Calculated properties

Task: estimate the r²SCAN result for PtAuB2 (platinum gold boride) in F222, #22.
Answer: DOS near EF (about ±0.4 eV) 0.278 states/eV per atom

Task: estimate the GGA-PBEsol result for W substituting for Ta in D022 TaAl3 in I4/mmm (1 in 9).
Answer: substitution energy 0.8 eV

Q: What does OFR2 give for a neutral indium-site vacancy (V_In) in CuHg2InSe4 (copper mercury indium selenide) in Cm, #8 (32-atom cell, chemical potentials of the pure elements) (remark: doubtful: it includes the strain energy of another functional's geometry)?
A: The E_f is 2.7 eV.

Q: What does HSEsol give for a neutral Cu vacancy in Ca5Cu2Cd in I4/mcm (32-atom cell)?
A: The DOS near EF (about ±0.4 eV) is 0.598 states/eV per atom.

Task: estimate the HSE result for a (11-20) slab of KZrTe2 (potassium zirconium telluride) in R3m, #160 (6.1 Å thin film) (remark: doubtful: it includes the strain energy of another functional's geometry).
Answer: surface energy per unit area 0.3 J/m2

Q: What does r²SCAN give for a neutral Ga vacancy in MgScGa in P63/mmc (36-atom cell, from the pure elements)?
A: The E_f is 2.5 eV.

Q: What does rMS-RPBEl give for Ga3AlN3As in Pm, #6?
A: The average volume per atom is 14 Å3/atom.

Q: What does r²SCAN give for C40 TaGe2?
A: The DOS near EF (about ±0.2 eV) is 0.343 states/eV per atom.